First-principles data

With r²SCAN+U, we obtain for SnNiAg2F8 (space group P2/m, no. 10) an energy above hull of 80 meV/atom, a density of 5.05 g/cm³ and a formation energy with spin-orbit coupling of -2.054 eV/atom.